{"formula": "amorphous ternary oxide containing indium and gallium in a mole ratio of 1 to 1", "case": "O atom (neighbours Ga at 1.87 Å (which has 4 O), In at 2.22 Å (6 O), In at 2.23 Å (5 O), In at 2.45 Å (6 O)), sample 5, generated by quenching, no defect introduced, smeared by 1 eV, energy axis anchored to the peak position measured for ZnO", "xc": "LAK with a full core hole on r2SCAN geometries", "remark": "not checked against measurements; a learned potential made the glass", "peak cross-section of the O K-edge absorption (1st of 4 peaks) [Mb]": 0.93, "peak cross-section of the O K-edge absorption (2nd of 4 peaks) [Mb]": 0.85, "peak cross-section of the O K-edge absorption (3rd of 4 peaks) [Mb]": 0.77, "peak cross-section of the O K-edge absorption (4th of 4 peaks) [Mb]": 0.39}
{"formula": "dissociative ionization of gaseous TeCl(NiPr2) by electron impact to give TeCl, rearranged NiPr2⁺ and 2 outgoing electrons", "xc": "ωB97M-V//ωB97X-D3(BJ)", "remark": "not checked against measurements", "thermochemical threshold energy at 0 K [eV]": 6.55}
{"formula": "outward diffusion of H at the Al-terminated θ-CuAl2(001) surface", "case": "1.4 H atoms/nm², from its most stable site 2.15 to 5 Å deep to that up to 2.15 Å deep, no tunneling", "xc": "rev-vdW-DF2 + harmonic transition-state theory", "remark": "not checked against measurements", "log10 of the rate constant in s⁻¹ (200 °C)": 10.5, "log10 of the rate constant in s⁻¹ (300 °C)": 10.9, "log10 of the rate constant in s⁻¹ (400 °C)": 11.3}
{"formula": "WOF4 adsorbed on (112)-oriented, Si-terminated tetragonal WSi2 after prior adsorption of 18.5 W atoms/nm²", "case": "A = 1.24 nm²", "xc": "RPBE//rev-vdW-DF2", "remark": "the same calculation in rev-vdW-DF2 missed its lab check on clean surfaces; an adsorbed state may be short-lived; it may split as it lands; the layer is metastable", "adsorption energy (negative if bound) [eV]": -4.15}
{"formula": "InP (indium phosphide)", "sg": "F-43m, no. 216", "case": "ordered alloy with Mg on 1 of 8 In sites, cell formula In7MgP8, SG F-43m, charge 0, shear plane (111), shear direction [11-2], other σ_ij = 0", "xc": "r²SCAN", "volume change (at 21% shear strain) [%]": -1.6, "volume change (at 24.5% shear strain) [%]": -2.2, "volume change (at 28% shear strain) [%]": -2.9, "volume change (at 31.5% shear strain) [%]": -3.7, "volume change (at 35% shear strain) [%]": -4.6, "volume change (at 36.8% shear strain) [%]": -5.2}
{"formula": "amorphous ternary oxide containing indium and zinc in a mole ratio of 2 to 1", "case": "O atom (bonded to 1 In and 3 Zn; 2.75 Å from the defect) at interstitial H (charge +1; as a hydroxyl; nearest metals Zn at 2.3 Å, Zn at 2.4 Å, In at 2.7 Å, Zn at 2.9 Å and In at 2.9 Å)", "xc": "r²SCAN", "remark": "such values missed their lab check; a learned potential made the glass", "quadrupole coupling C_Q of ¹⁷O [MHz]": 4.29, "field-gradient asymmetry η": 0.20}
{"formula": "amorphous ternary oxide containing indium and zinc in a mole ratio of 1 to 3", "case": "H atom (neighbours Zn at 1.74 Å (which has 3 O), Zn at 1.80 Å (4 O); nearest O at 2.66 and 2.77 Å) at an O vacancy holding one H (charge -1; as H on metal; the missing O was bonded to 1 In and 3 Zn; nearest metals Zn at 1.9 Å, Zn at 2.1 Å, Zn at 2.1 Å, In at 2.2 Å and Zn at 3.1 Å)", "xc": "LAK on r2SCAN geometries", "remark": "such values missed their lab check, which had only other elements; a learned potential made the glass; it may ionize in a larger cell; metals trap two of the electrons, and in HSE06 such forms are almost never as stable as charge +1", "quadrupole coupling C_Q of ²H [MHz]": 0.062, "field-gradient asymmetry η": 0.05}
{"formula": "β-Si3N4(0001) with 6.0 NH2 and 6.0 NH per nm²", "case": "reaction N-H* + BEt3 → N-BEt2* + C2H6 (first ligand exchange), 1.50 nm² cell", "xc": "HSE06-D3(BJ)//r2SCAN+rVV10 with a CCSD(T) cluster correction", "remark": "r2SCAN+rVV10 missed its lab check on barriers", "activation barrier (from the adsorbed state) [eV]": 1.75, "transition-state energy (relative to the separated reactants) [eV]": 0.67, "reverse barrier (from the adsorbed products) [eV]": 2.50, "overall barrier (largest rise from any state to a later one, desorption included) [eV]": 1.75}
{"formula": "fluorinated bixbyite In2O3(111) at 10.1 F/nm²", "case": "etch step *InF3 + *O + HF(g) + H2O(g) → *InF3-F + *O-H + H2O(g) (HF splitting its H-F bond over InF3 and O, with H2O as the proton's relay), at a site with one In that starts bonded to O at 2.09, O at 2.17, O at 2.29, F at 2.11, F at 2.16 and F at 2.24 Å, 1.78 nm² cell", "xc": "HSE06-D3(BJ)//r2SCAN+rVV10", "remark": "not checked against measurements; a higher saddle may lie on the way; a lower path may exist; a surface atom is also pulled from its site; the surface has many forms, and lower ones may exist", "activation barrier (from the adsorbed state) [eV]": 1.57, "transition-state energy (relative to the separated reactants) [eV]": -0.32, "reverse barrier (from the adsorbed products) [eV]": 0.87, "overall barrier (largest rise from any state to a later one, desorption included) [eV]": 1.64}
{"formula": "lone C ad-atom on Pd(100)", "xc": "transition-state theory on RPBE with PBEsol's prefactor", "remark": "the same calculation in r2SCAN+rVV10 missed its lab check on barriers; the saddle lies beneath the surface; the program warned about an electronic state; the slab's magnetism may be an artefact", "rate per path of hopping in the easiest direction (25 °C) [s⁻¹]": 3.6e-05, "rate per path of hopping in the easiest direction (100 °C) [s⁻¹]": 0.11, "rate per path of hopping in the easiest direction (250 °C) [s⁻¹]": 1100, "rate per path of hopping in the easiest direction (400 °C) [s⁻¹]": 170000}
{"formula": "C diffusion along the coincidence interface of Ir(111) with bcc Ta(110)", "case": "coincidence lattice with 6:5 surface cells, θ = 19.5°, ε(Ta) = 0.8%, -1.3%", "xc": "r²SCAN", "remark": "this method missed its lab check; an idealized interface; the defect probably lies lower away from the interface; a lower state lies just beyond the searched zone", "energy of the interstitial C above the most stable state of C there [eV]": 0.00}
{"formula": "aqueous oxidation of the Ge-Ge bond of GeH-Ge at a corner of a ten-atom cage cut from germanium and capped with H, as on a (111) face (a cluster model of germanium) by H2O2", "case": "+3 explicit H2O, 1 M etchant, 1-step oxidation", "xc": "LC-ωPBE-D3(BJ)/SMD//B3LYP-D4", "remark": "this method missed its lab check", "Gibbs energy of the reactant complex relative to the separated reactants (25 °C) [kJ/mol]": 22.6, "Gibbs energy of the transition state relative to the separated reactants (2 Ge-O bonds form, Ge-Ge breaks, O-O breaks and 4 H transfers, 25 °C) [kJ/mol]": 207.0, "Gibbs energy of the product complex relative to the separated reactants (25 °C) [kJ/mol]": -312.5}